Computed values

The Al$_{\mathrm{Si}}$ defect (site 1 of 3) in ordered Sn$_{0.25}$Ge$_{0.125}$Si$_{0.625}$ [Cm, monoclinic] (20% Al doping) was studied in DFT (PBEsol), where its lattice parameter along the a axis equals 8.270 Å, its cell length b equals 8.267 Å, its c-axis length equals 5.648 Å, its average bond length at the dopant site (4 nearest neighbors) equals 2.529 Å and its relative variation of the volume per atom equals 1.900 %. The N$_{\mathrm{O}}$ defect in α-quartz SiO$_2$ [P3$_2$21, trigonal] (1 in every 18 substituted) was studied in LAK, where its total spin moment per cell equals 1 Bohr magnetons and its maximum spin magnetic moment on a single atom equals 0.592 Bohr magnetons. A (0001)-oriented surface of Ni$_3$Co [P6$_3$/mmc, hexagonal] (thickness t = 4.0 Å) was studied in DFT (PBEsol), where its surface energy γ equals 2.26 J/m². The S$_{\mathrm{As}}$ defect (site 2 of 3) in Ga$_3$In$_3$PAs$_5$ [Pmm2, orthorhombic] (10% S doping) was studied in PBEsol+D3, where its computed occupied-unoccupied gap equals 0.000 eV. Zn$_5$CdS$_6$ [P3m1, trigonal] was studied in DFT (PBE), where its computed largest gap near E$_F$ equals 1.685 eV and its computed occupied-unoccupied gap equals 1.685 eV. Within DFT (PBE), Ga2PAs [Pmn21] is found to have a heat of formation of -0.37 eV/atom. Within DFT (PBEsol), a (10$\bar{1}$0)-oriented surface of GaTi$_2$ [P6$_3$/mmc, hexagonal] (thickness t = 15.5 Å) is found to have a workfunction of 3.92 eV. The neutral V$_{\mathrm{Te}}$ defect in ReSTe [I$\bar{4}$m2, tetragonal] (pure-element reservoirs, 24-atom supercell) was studied in SevenNet-0+D3(BJ) (machine-learned potential), where its defect formation enthalpy ΔH$_f$ equals 1.78 eV.